DFT results

According to r²SCAN+U, Ag2PuO4 (Cmmm) has a 4d orbital population per Ag atom (occupied states) of 9.7, a centroid of the occupied Ag 4d PDOS (E_VBM = 0) of -2.73 eV, a 6d orbital population per Pu atom (occupied states) of 1.6, a centroid of the occupied Pu 6d PDOS (E_VBM = 0) of -4.48 eV, a 5f orbital population per Pu atom (occupied states) of 4.8 and a centroid of the occupied Pu 5f PDOS (E_VBM = 0) of -2.62 eV.